DFT results

formula & case & theory & remark & result \\
\hline
HfO$_2$(-111) (monoclinic, hydroxylated, 2.3 terminal OH nm⁻² + 2.3 bridging OH nm⁻²) & surface O atom (bonded to H and 3 Hf; donating an H bond to Cl; 1.1 Å below the adsorbate-free surface's top heavy atom) beside reacted SiMe2Cl2 (split into C2H6ClSi (on Hf and O) and Cl (on Hf)), 0.76 nm⁻² coverage & PBEsol ΔSCF on r2SCAN+rVV10 geometries & its lab check passed, but had no case like this; other products may be lower & core-level O 1s binding energy (from the vacuum level of the adsorbate-free surface, calibrated to one measured line) 536.87 eV; core-level O 1s binding-energy shift (relative to the substrate's own line) 1.53 eV \\
BAs (F-43m) at 3.12% Cd occupancy of the B site (1.1×10²¹ Cd atoms per cm³) & periodic dopants in charge state q = 0, undoped lattice parameters from r2SCAN, w/o SOC & LAK on r2SCAN geometries & not checked against measurements; its carriers are neither clearly free nor bound; the valence band edge is ill-defined & theoretical mean energy of the impurity band in the gap (above the valence band edge) 0.11 eV; theoretical bottom of the impurity band in the gap (above the valence band edge) -0.11 eV; theoretical top of the impurity band in the gap (above the valence band edge) 0.42 eV; filling of the impurity band in the gap 63 %; share on Cd of the impurity band in the gap 13 %; share on Cd's neighbors of the impurity band in the gap 27 % \\
A-type La$_2$O$_3$ & $\mathrm{Co_{La}}$ defect, overall spin moment 3 μB when the defect charge is -1, 2 μB when it is -2, metastable arrangement when it is -1 & DFT-r2SCAN & it has rearranged away from the named sites; a real capture probably passes through an excited state; the host also self-traps holes; such barriers missed their lab check, and real ones can be far lower & classical capture barrier from the configuration-coordinate curves (hole capture at charge -2) 0.72 eV; Marcus capture barrier (hole capture at charge -2) 0.70 eV \\
Fe/Au(100), single adatom at a close-packed step & - & r2SCAN+rVV10 & - & energy at the step's foot relative to the terrace -0.170 eV \\
C40 VSi$_2$(0001) / TiN(111) / C40 VSi$_2$(0001) trilayer whose rock-salt TiN spacer is 7 atomic planes thick and N-terminated & layers given from bottom to top, coincidence supercell of 3:7:3 surface cells, strain ≤ 0.6%, close-packed directions rotated by 18° then 18° from one crystal to the next & DFT-PBEsol & the same calculation in r2SCAN missed its lab check; an idealized interface; a lower structure may exist & work of adhesion (between the lower VSi2 and the TiN) 3.29 J/m² \\
c-Si & $\mathrm{Ta_{i}}$ defect, q = +2, 3 unpaired spins & DFT-PBEsol & - & distance from Ta to Si (the 4 nearest Si) 2.49 Å; stretching force constant between Ta and Si (the 4 nearest Si) 7.7 eV/Å²; distance from Ta to Si (the 5th to 10th nearest Si) 2.77 Å; stretching force constant between Ta and Si (the 5th to 10th nearest Si) 3.1 eV/Å² \\
amorphous indium zinc oxide with an atomic In:Zn ratio of 1:5 & O atom (bonded to 2 In and 2 Zn; 3.01 Å from the defect) at an O vacancy holding one H (charge -1; as H on metal; the missing O was bonded to 2 In and 2 Zn; nearest metals Zn at 1.8 Å, In at 2.3 Å, In at 2.4 Å, Zn at 2.7 Å and Zn at 3.6 Å) & LAK on r2SCAN geometries & such values missed their lab check; a learned potential made the glass; it may ionize in a larger cell; metals trap two of the electrons, and in HSE06 such forms are almost never as stable as charge +1; the sign means little, as η is near 1 & quadrupole coupling C_Q of ¹⁷O 2.10 MHz \\
otherwise H-covered diamond(001)-2×1 & reaction PH2* → PH* + H* (decomposition of an adsorbed fragment; the group's H moves to a surface C atom that is bonded to its site) at the two atoms of one dimer (C-PH2 and bare C), 1.01 nm² surface cell & r2SCAN+rVV10 & - & H-C distance at the transition state (a bond that the reaction forms) 1.62 Å; P-H distance at the transition state (a bond that the reaction breaks) 1.59 Å; lower bound on the transition state's imaginary frequency 1444 cm-1 \\
monoclinic ZrO$_2$ & $\mathrm{H_{i}}$–$\mathrm{Al_{Zr}}$ pair, charge -1, spin 1/2, about C1 symmetry, nucleus: Zr with 7 O at 2.08 to 2.41 Å, with the most spin & DFT-HSE06 & hardly checked against measurements for such a metal; this charge is never the stable one; much of the isotropic part may be the PAW potential's error; the isotropic part is numerically unsure by about 3 MHz; the orbital term is left out, and may be large; the isotropic part lacks core polarization & isotropic ⁹¹Zr hyperfine coupling a 65.2 MHz \\
zinc-blende SiGe & $\mathrm{Mn_{i}}$ defect, an ordered alloy, charge 0, spin 3/2, about C3v symmetry, nucleus: Si with 4 Ge at 2.40 Å, 4.59 Å from the atom with the most spin, mean of 6 alike & PBEsol on HSE06 geometries & the ground state is unsure; the isotropic part lacks core polarization & isotropic ²⁹Si hyperfine coupling a 0.29 MHz; axial ²⁹Si hyperfine coupling b (A∥ = a + 2b) -0.30 MHz \\
amorphous oxide with a metal composition of In:Ga:Zn = 10:1:1 & In atom (bonded to 5 O; to 6 O without the defect; 2.66 Å from the defect) at an O vacancy (charge +2; the missing O was bonded to 4 In; nearest metals In at 2.1 Å, In at 2.4 Å, In at 2.4 Å, In at 2.7 Å and In at 3.6 Å) & DFT-r2SCAN & not checked against measurements; a learned potential made the glass; without the cell's charged background, about 0.2 eV higher per unit of positive charge; with the core hole its sign may differ & initial-state In 1s binding-energy shift (relative to its element's mean in the defect-free film) 0.20 eV; initial-state In 1s binding-energy shift (relative to the same atom without the defect) 0.25 eV \\
alpha-cristobalite SiO$_2$ (101) surface carrying 4.9 × 10¹⁴ single silanols/cm² & band of the antisymmetric deformation of CH3 bonded to C (2 modes per cell) at the reacting site before the step O-Ru(EtCp)* + N2H4 → O-Ru(NHNH2)* + EtCpH (earlier: Ru(EtCp)(dmpd) binds at O-H and loses dmpd as Hdmpd; dmpd = 2,4-dimethylpentadienyl), cell area 1.6 nm² & r2SCAN+rVV10 & such values missed their lab check in r2SCAN+rVV10 & harmonic wavenumber (intensity-weighted mean) 1496 cm-1; harmonic wavenumber with D in place of H 1069 cm-1 \\